ThCuSnSb (space group P4/nmm) was studied in r²SCAN, where its formation energy per atom equals -0.58 eV per atom.
Within GGA-PBEsol, ReB<sub>6</sub> (space group P-6m2) is found to have a formation energy per atom of -0.06 eV per atom.
Hf<sub>3</sub>InC<sub>2</sub> (space group P6<sub>3</sub>/mmc) was studied in r2SCAN+rVV10, where its formation energy per atom equals -0.96 eV per atom.
NbIrGe (space group Pnma) was studied in r²SCAN, where its formation energy per atom equals -0.59 eV per atom.
Within r2SCAN+rVV10, CsPd5TlTe2 (space group P-6m2) is found to have a formation energy per atom of -0.41 eV per atom.
Within r2SCAN+rVV10, Te<sub>3</sub>O<sub>5</sub>F<sub>2</sub> (space group P2<sub>1</sub>) is found to have a formation energy per atom of -1.40 eV per atom.
Within r²SCAN, K<sub>3</sub>Zn<sub>2</sub>GeAs<sub>3</sub> (space group P3m1) is found to have a formation energy per atom of -0.51 eV per atom.
Within r2SCAN+rVV10, SiB<sub>2</sub>O<sub>5</sub> (space group R32) is found to have a formation energy per atom of -2.70 eV per atom.
Within r²SCAN, NaMgAl(CN₂)F₄ (space group Pnma, orthorhombic) is found to have a formation energy per atom of -2.44 eV per atom.
Within r2SCAN+rVV10, La<sub>3</sub>Au<sub>3</sub>Sb<sub>4</sub> (space group I-43d) is found to have a formation energy per atom of -1.09 eV per atom.
Within r²SCAN, Cs2VOF5 (space group Cm) is found to have a formation energy per atom of -3.08 eV per atom.
MgIn<sub>2</sub> (space group P-3m1) was studied in r²SCAN, where its formation energy per atom equals -0.06 eV per atom.